Computed values

According to DD-RSH-CAM, Ce_Al in CuAu-I Ga0.5Al0.5As (chemically ordered alloy) (remark: this charge state isn't settled) has a shortest Ce–As bond length, q = +1 of 2.81 angstrom, a displacement of Ce from the lattice site in charge state +1 of 0.79 angstrom, a shortest Ce–As bond length, q = 0 of 2.80 angstrom and a displacement of Ce from the lattice site in charge state 0 of 0.08 angstrom.